CoIr$_5$Ta$_2$ in Amm2 by MS1 => D(E) averaged from about 0.2 eV below to about 0.2 eV above E$_F$ 0.414 states/eV per atom
Ni$_3$Ru$_5$ in Im$\bar{3}$m by DFT-r2SCAN => D(E) averaged from about 0.2 eV below to about 0.2 eV above E$_F$ 1.071 states/eV per atom, spin polarisation of the electronic states near the Fermi level 15.18 %, largest local magnetic moment (spin contribution) 1.251 μB
CuCo$_2$Ta$_3$ in P4/mmm by DFT-r2SCAN => D(E) averaged from about 0.2 eV below to about 0.2 eV above E$_F$ 0.937 states/eV per atom
GaVSe$_2$ in R$\bar{3}$m by DFT-HSE06 => D(E) averaged from about 0.2 eV below to about 0.2 eV above E$_F$ 0.320 states/eV per atom, mean Fermi speed 7.333 10⁵ m/s
Ni$_2$PtCo$_3$FeMn in P2/m, +3.6% biaxial strain in the (001) plane by TM => D(E) averaged from about 0.2 eV below to about 0.2 eV above E$_F$ 0.894 states/eV per atom, spin polarisation of the electronic states near the Fermi level -46.03 %, largest local magnetic moment (spin contribution) 3.267 μB
Pt$_4$Co$_2$Fe$_3$Mn in Pmm2 by DFT-HSE06 => D(E) averaged from about 0.2 eV below to about 0.2 eV above E$_F$ 0.281 states/eV per atom, spin polarisation of the electronic states near the Fermi level -32.21 %, largest local magnetic moment (spin contribution) 3.914 μB
PtCu$_5$TaTi in Pmm2, -3.6% biaxial strain in the (001) plane by revTPSS => D(E) averaged from about 0.2 eV below to about 0.2 eV above E$_F$ 0.665 states/eV per atom
Mn4Fe3Ni in P-4m2 by OFR2 (remark: doubtful) => D(E) averaged from about 0.2 eV below to about 0.2 eV above E$_F$ 0.672 states/eV per atom, spin polarisation of the electronic states near the Fermi level -14.98 %, largest local magnetic moment (spin contribution) 2.554 μB
CuMo in R$\bar{3}$m by vdW-DF3-opt1 => D(E) averaged from about 0.2 eV below to about 0.2 eV above E$_F$ 0.731 states/eV per atom, mean Fermi speed 5.866 10⁵ m/s, E − E(Pmma) 112.5 meV/atom
AuNi$_3$ in P6$_3$/mmc by PBEsol+SOC => D(E) averaged from about 0.2 eV below to about 0.2 eV above E$_F$ 1.825 states/eV per atom, largest local magnetic moment (spin contribution) 0.502 μB, largest magnitude of the atomic orbital moment μ$_L$ 0.034 μB
CuPd$_5$Ti$_2$ in I4/mmm, on the lattice of Mn2Pd5Cu by DFT-r2SCAN => D(E) averaged from about 0.2 eV below to about 0.2 eV above E$_F$ 0.691 states/eV per atom, spin polarisation of the electronic states near the Fermi level 83.15 %, largest local magnetic moment (spin contribution) 0.519 μB
CoMn in Pm$\bar{3}$m by MGGAC => D(E) averaged from about 0.2 eV below to about 0.2 eV above E$_F$ 0.750 states/eV per atom, mean Fermi speed 3.758 10⁵ m/s, spin polarisation of the electronic states near the Fermi level 79.07 %, largest local magnetic moment (spin contribution) 3.127 μB
Zr$_3$O in R$\bar{3}$c, +2% biaxial strain in the (11-20) plane by vdW-DF2 => D(E) averaged from about 0.2 eV below to about 0.2 eV above E$_F$ 0.534 states/eV per atom, elastic strain energy 7.778 meV/atom, mean in-plane normal stress in the tension-positive convention 3.098 GPa
Au$_2$Pd in C2/m, -2.4% uniaxial strain along [010] by DFT-r2SCAN => D(E) averaged from about 0.2 eV below to about 0.2 eV above E$_F$ 0.331 states/eV per atom, applied uniaxial stress (σ > 0 for tension) -1.300 GPa
Fe2IrCo2NiGa2 in P-4m2 by vdW-DF-cx => D(E) averaged from about 0.2 eV below to about 0.2 eV above E$_F$ 0.581 states/eV per atom, spin polarisation of the electronic states near the Fermi level -40.06 %, largest local magnetic moment (spin contribution) 2.798 μB
Al$_2$InN$_2$Sb in P3m1 by DFT-PBEsol => D(E) averaged from about 0.2 eV below to about 0.2 eV above E$_F$ 0.228 states/eV per atom